First-principles data

[PBE0-D3(BJ)] gaseous GeF4(C2H4): dipole moment μ = 0.98 D, ε_HOMO = -8.32 eV, computed ε_LUMO − ε_HOMO = 6.50 eV, zero-point vibrational correction = 163.0 kJ/mol, S°_298 = 422 J/(mol K), harmonic wavenumber of the most intense infrared absorption = 792 cm^-1
[ωB97X-D3(BJ)] gaseous Co(SiH3)(CO)3: molecular dipole moment = 1.09 D